| crystal | space group | case | theory | bulk modulus K [GPa] |
|---|---|---|---|---|
| Sr2Cu2Cr2TeS5 | Pm | constrained to the Ba2Cu2Cr2TeS5 lattice | DFT-r2SCAN | 44 |
| manganese iron cobalt arsenide (MnFeCo2As2) | Pmc21 | - | MACE-MPA-0 (machine-learned potential) | 141 |
| intermetallic Mg2Sc2Co | I4/mmm | - | DFT-PBEsol | 56 |
| intermetallic AgGa6Sn | P4/mmm | - | PET-MAD-S 1.6 (machine-learned potential) | 56 |